Computed values

Q: What does HSE06 give for the lithium iron fluoride LiFeF3 in No. 9?
A: The redshift of the HSE06 gap E_g upon FM alignment of the moments is 0.26 eV and the HSE06 band gap E_g for ferromagnetic ordering is 3.89 eV.

Task: estimate the r²SCAN result for the cesium potassium molybdenum fluoride Cs2KMoF6 in No. 225 (remark: the magnetic order is undecided).
Answer: maximum local magnetic moment 1.71 μB, μ_0M 0.00 T and energetic preference for ferromagnetism over the lowest-lying alternative ordering 0.0 meV per magnetic atom

Task: estimate the HSE06 result for K2TaO3(OH) in No. 8.
Answer: theoretical bandgap energy 3.83 eV

Q: What does r²SCAN give for the potassium barium vanadium arsenide K3Ba3VAs4 in No. 186?
A: The volume is 34.3 Å³/atom.